DFT results

When the reaction GeCl2(g) → GeCl2* (addition to dangling bonds; the Ge atom bridges the two sites) at two bonded surface atoms (bare Si and bare Si) on otherwise H-covered Si(110) (1.25 nm² cell) is calculated with r²SCAN+rVV10, the length of the new Ge-Si bond in the product (shorter of two) is 2.42 Å and the length of the new Ge-Si bond in the product (longer of two) is 2.42 Å.